When SrBr2 (Pbca) is calculated with an estimate of Eu²⁺'s light (r2SCAN+U ΔSCF and a learned potential's force constants, scaled to measurement), the estimated energy of the Eu(II) 5d → 4f emission transition is 3.00 eV.